DFT results

crystal	system	functional	remark	result
InGaZnO4 (amorphous, low density, 4.75 g/cm³)	O atom (bonded to 2 In and 1 Ga; 3.18 Å from the defect) at interstitial H (charge +1; as a hydroxyl; nearest metals In at 2.6 Å, In at 2.6 Å, In at 3.0 Å, Ga at 3.0 Å and Zn at 3.3 Å)	LAK on r²SCAN geometries	such values missed their lab check; a learned potential made the glass; the sign means little, as η is near 1	¹⁷O quadrupolar coupling constant C_Q -5.13 MHz
CH2CCH2* → CH2CCH* + H* on Mo(111)	-	optB88-vdW//rev-vdW-DF2	the same calculation in rev-vdW-DF2 missed its lab check	forward activation barrier from the adsorbed reactant 0.44 eV; TS energy vs. gas-phase reactant -2.11 eV